reactant complex of the gas-phase ligand exchange Ir(Me-amd)(CO)2 + SiH2Cl2 → IrCl(CO)2 + SiH2ClN(C(CH3)(NCH3))(CH3), singlet; Me-amd: N,N'-dimethylacetamidinate by ωB97X-D3(BJ) -> d(Ir–N) for the bond broken by the reaction 2.08 Å, Mayer bond order (MBO) of the Ir–N bond cleaved during the reaction 0.99, d(Si–Cl) for the bond broken by the reaction 2.06 Å, Mayer bond order (MBO) of the Si–Cl bond cleaved during the reaction 1.11, Ir-Cl internuclear distance for the bond formed in going from reactants to products 4.93 Å, Ir–Cl Mayer BO (bond made in the reaction) 0.00